DFT results

1. PZT 50/50 (Pb2ZrTiO6) in P4mm: PBE0 computed bandgap 3.67 eV
2. Sn2Hf4SiGeO16 in Pmmm: BLYP computed bandgap 1.95 eV
3. ScHO2 in Cmc21, under 6 GPa pressure: r2SCAN+D3(BJ) computed bandgap 5.02 eV
4. Na3BrI2 in P-3m1, +1% equibiaxial strain in (0001): GW (G0W0 from PBE) computed bandgap 5.33 eV
5. Al2Os6C in P4/mmm: r2SCAN computed bandgap 0.00 eV
6. double perovskite cesium sodium scandium chloride: HSE06 computed bandgap 5.64 eV
7. Cu4OS in P-43m: PBE+U computed bandgap 1.35 eV
8. Na2CO3 in C2/m, -1.5% biaxial strain in the (001) plane: PBEsol+D3(BJ) computed bandgap 4.21 eV
9. InSbSe2Te in R3m, on the lattice of BiSbSe2Te: vdW-DF-cx computed bandgap 0.42 eV
10. HgSr2B2O6 in R-3m: HSE06@PBE computed bandgap 3.13 eV
11. kyanite (Al2SiO5) in P-1: HSE06 computed bandgap 7.76 eV [experimental value: band gap 9.4 eV (kyanite, 300 K, normal-incidence specular reflectance)]
12. A15 OsNb3, +2% [001] uniaxial strain: TPSS computed bandgap 0.00 eV [experimental value: unstrained OsNb3 (A15, Pm-3n): band gap 0 eV (a metal, no gap)]
13. germanium monotelluride (GeTe), isolated sheet: HSE06 computed bandgap 1.16 eV
14. TiSSe in C2/m: HSE06 computed bandgap 0.00 eV
15. L12 NiAu3 in Pm-3m, +3% uniaxial strain along [110], other dimensions held: PBEsol computed bandgap 0.00 eV
16. SnZrSr2O6 in Fm-3m: HSE06+D3(BJ) computed bandgap 5.90 eV